Computed values

1. CH3CH2I* dissociation to C2H5* and I* on Ir(111) with 1.9 preadsorbed methylcyclopentadienyl groups per nm², 1.61 nm² cell: rev-vdW-DF2 (remark: further bonds break past the saddle) stretched C-I bond length in the TS geometry (bond breaking) 2.84 Å, imaginary frequency of the transition state (magnitude, rigid slab) 155 1/cm, net Bader charge of the adsorbate at the transition state 0.05 e, ΔZPE‡ (forward) -0.15 eV